Crystal, Space group, Theory, Total magnetic moment per atom [Bohr magnetons per atom]
TlHgSbTe3, Cmc2_1, r2SCAN+rVV10, 0.0
La2CuS4, P21/c, r2SCAN+rVV10, 0.0